DFT results

formula	system	method	remark	calculated bandgap shift of the undoped host with the same number of added electrons and a uniform compensating background [eV]	optical bandgap increase of the undoped host with as many excess electrons in a homogeneous neutralizing background [eV]	optical effective mass of the undoped host with the same number of electrons added in a jellium background [m_0]	unscreened plasma energy E$_{p}$ of the undoped host with an equal conduction-electron density on a uniform positive background [eV]
wurtzite CdSe (P63mc) with Cl on 1.39% of the Se sites (2.4×10²⁰ cm⁻³)	periodic array of neutral dopants, at the undoped r2SCAN+rVV10 lattice, no spin-orbit coupling	r²SCAN	the same calculation in HSE06 missed its lab check	-0.007	0.900	0.260	1.14